Computed values

At the MACE-MPA-0+D3(BJ) (machine-learned potential) level, C5H8NO3PS in P21/c (at 3 GPa) (remark: doubtful: it relaxed to a cell whose proportions differ from the given one's by over 8%) shows a lowest q = 0 optical phonon frequency ν_opt (minus sign if imaginary) of 62.98 1/cm.
According to LDA, CSe2 in P42/mnm (at 4 GPa) has a lowest q = 0 optical phonon frequency ν_opt (minus sign if imaginary) of 41.53 1/cm.
According to SevenNet-l3i5 (machine-learned potential), RuCu4Au4 in I4/mmm (remark: doubtful: it relaxed to a cell whose proportions differ from the given one's by over 8%) has a lowest q = 0 optical phonon frequency ν_opt (minus sign if imaginary) of 33.06 1/cm.
According to PET-OMat-S (machine-learned potential), FeAu9Cu2 in P4/mmm has a lowest q = 0 optical phonon frequency ν_opt (minus sign if imaginary) of 37.56 1/cm.
According to GGA-PBEsol, Rb2Sn2O3 in R-3m (+1.2% shear strain between [1-100] and [0001]) has a lowest q = 0 optical phonon frequency ν_opt (minus sign if imaginary) of 41.59 1/cm.
According to EAM (force field), WMoCo in P3m1 has a lowest q = 0 optical phonon frequency ν_opt (minus sign if imaginary) of 75.00 1/cm.
According to PET-OMat-S (machine-learned potential), SnTa2Se4 in C2/m has a lowest q = 0 optical phonon frequency ν_opt (minus sign if imaginary) of 49.41 1/cm.
At the LDA level, Co3Pd5 in P4/mmm shows a lowest q = 0 optical phonon frequency ν_opt (minus sign if imaginary) of 69.29 1/cm.
At the MACE-MPA-0 (machine-learned potential) level, CaTlO3 in Pm-3m shows a lowest q = 0 optical phonon frequency ν_opt (minus sign if imaginary) of -204.4 1/cm.
According to PET-MAD-S 1.6 (machine-learned potential), ordered ZnSe0.25Te0.75 in Cmmm has a lowest q = 0 optical phonon frequency ν_opt (minus sign if imaginary) of -66.56 1/cm.
According to MACE-MPA-0 (machine-learned potential), Ti3GaN2 in P63/mmc has a lowest q = 0 optical phonon frequency ν_opt (minus sign if imaginary) of 75.30 1/cm.
At the GGA-PBEsol level, YSc2ZnN in P4/mmm shows a lowest q = 0 optical phonon frequency ν_opt (minus sign if imaginary) of 97.35 1/cm.